Task: estimate the PBEsol ΔSCF on r2SCAN+rVV10 geometries result for a surface O atom (bonded to H and Si, and to Al of the adsorbate; 0.1 Å below the adsorbate-free surface's top heavy atom) beside the adsorbed product of the step O-AlEt2* → O-AlHEt* + CH2=CH2 (earlier: AlEt3 monomer binds at O-H and loses Et as C2H6) on low-cristobalite SiO₂ (101) facet terminated by single silanols at 4.9/nm² (θ = 0.61 nm⁻²) (remark: its lab check passed, but had no case like this; the product may have lower forms).
Answer: E_B(O 1s) (adsorbate-free surface E_vac = 0, calibrated to one experimental line) 539.86 eV and O 1s core-level shift with respect to the substrate line 1.91 eV